Simulation summary

- glassy InGaZnO4, Zn atom (neighbours O at 1.91, 2.06, 2.06 and 2.22 Å; H at 1.61 Å; nearest metal In at 2.94 Å; 1.61 Å from the defect) at interstitial H (charge 0; as H on metal; nearest metals Zn at 1.6 Å, In at 2.0 Å, Zn at 2.5 Å, Zn at 2.7 Å and Ga at 3.0 Å): r2SCAN meta-GGA (remark: a learned potential made the glass; the structure isn't a minimum in HSE06; this form is never the stable one in HSE06) atomic s spin population ρ_s in the PAW sphere -0.001 electrons, p-electron spin moment of the atom within its PAW sphere -0.004 electrons, d-orbital spin population in the atom's PAW sphere 0.089 electrons
- a-Ga-Zn-O (cation ratio Ga:Zn = 5:1), O atom (neighbours Ga at 1.83 Å (which has 4 O), Zn at 1.91 Å (4 O), Ga at 1.91 Å (4 O); 2.11 Å from the defect) at an O vacancy (charge +1; the missing O was bonded to 2 Ga and 1 Zn; nearest metals Ga at 1.6 Å, Ga at 1.7 Å, Zn at 2.2 Å, Ga at 2.9 Å and Ga at 3.2 Å): r2SCAN meta-GGA (remark: a learned potential made the glass; this form is never the stable one in HSE06) atomic s spin population ρ_s in the PAW sphere 0.010 electrons, p-electron spin moment of the atom within its PAW sphere 0.041 electrons
- a-Ga-Zn-O (cation ratio Ga:Zn = 2:1), Zn atom (neighbours O at 1.92, 1.96, 1.97 and 1.99 Å; H at 1.77 Å; nearest metal Ga at 2.91 Å; 1.77 Å from the defect) at an O vacancy holding two H (charge +1; as two H on metals; the missing O was bonded to 2 Ga and 2 Zn; nearest metals Ga at 2.2 Å, Zn at 2.4 Å, Ga at 2.4 Å, Zn at 2.6 Å and Ga at 3.6 Å): r2SCAN meta-GGA (remark: a learned potential made the glass; this form is never the stable one in HSE06) atomic s spin population ρ_s in the PAW sphere -0.008 electrons, p-electron spin moment of the atom within its PAW sphere 0.001 electrons, d-orbital spin population in the atom's PAW sphere 0.072 electrons
- amorphous Ga2O3, Ga atom (neighbours O at 1.87, 1.88 and 1.90 Å; nearest metal Ga at 2.99 Å; 1.87 Å from the defect) with the most spin in its sphere at an O vacancy (charge +1; the missing O was bonded to 3 Ga; nearest metals Ga at 1.9 Å, Ga at 2.2 Å, Ga at 2.3 Å, Ga at 3.3 Å and Ga at 3.4 Å): LAK on r2SCAN geometries (remark: a learned potential made the glass; this form is never the stable one in HSE06) atomic s spin population ρ_s in the PAW sphere 0.161 electrons, p-electron spin moment of the atom within its PAW sphere 0.121 electrons, d-orbital spin population in the atom's PAW sphere 0.004 electrons
- amorphous In-Ga oxide (In:Ga = 1:2), O atom (neighbours Ga at 1.86 Å (which has 3 O), Ga at 1.89 Å (4 O), In at 2.20 Å (6 O); 3.07 Å from the defect) at an O vacancy (charge +1; the missing O was bonded to 4 Ga; nearest metals Ga at 1.9 Å, Ga at 2.3 Å, Ga at 2.3 Å, Ga at 2.4 Å and Ga at 3.2 Å): LAK on r2SCAN geometries (remark: a learned potential made the glass; this form is never the stable one in HSE06) atomic s spin population ρ_s in the PAW sphere 0.004 electrons, p-electron spin moment of the atom within its PAW sphere 0.064 electrons
- In-Ga-Zn oxide (amorphous, 2:1:1 metal atomic ratio), O atom (neighbours Ga at 2.08 Å (which has 4 O), In at 2.10 Å (5 O), In at 2.14 Å (5 O), In at 2.35 Å (6 O); 2.44 Å from the defect) at an O vacancy holding two H (charge +1; as two H on metals; the missing O was bonded to 1 In, 1 Ga and 1 Zn; nearest metals Zn at 1.7 Å, Ga at 2.0 Å, In at 2.3 Å, Ga at 2.8 Å and Zn at 3.6 Å): LAK on r2SCAN geometries (remark: a learned potential made the glass; the structure isn't a minimum in HSE06; this form is never the stable one in HSE06) atomic s spin population ρ_s in the PAW sphere 0.003 electrons, p-electron spin moment of the atom within its PAW sphere 0.062 electrons
- amorphous In-Ga oxide (In:Ga = 1:5), Ga atom (neighbours O at 1.81, 1.82 and 1.87 Å; nearest metal Ga at 2.74 Å; 1.84 Å from the defect) at an O vacancy (charge +1; the missing O was bonded to 3 Ga; nearest metals Ga at 1.8 Å, Ga at 2.2 Å, Ga at 2.4 Å, Ga at 3.4 Å and Ga at 3.5 Å): HSE06 on r2SCAN geometries (remark: a learned potential made the glass; this form is never the stable one in HSE06) atomic s spin population ρ_s in the PAW sphere 0.039 electrons, p-electron spin moment of the atom within its PAW sphere 0.075 electrons, d-orbital spin population in the atom's PAW sphere 0.021 electrons
- a-Ga-Zn-O (cation ratio Ga:Zn = 1:5), Zn atom (neighbours O at 1.93, 1.96 and 2.06 Å; nearest metal Ga at 2.71 Å; 1.96 Å from the defect) at an O vacancy holding one H (charge 0; as H on metal; the missing O was bonded to 1 Ga and 3 Zn; nearest metals Ga at 1.6 Å, Zn at 2.0 Å, Zn at 2.1 Å, Zn at 2.8 Å and Ga at 3.2 Å): r2SCAN meta-GGA (remark: a learned potential made the glass; this form is never the stable one in HSE06) atomic s spin population ρ_s in the PAW sphere 0.065 electrons, p-electron spin moment of the atom within its PAW sphere 0.053 electrons, d-orbital spin population in the atom's PAW sphere 0.006 electrons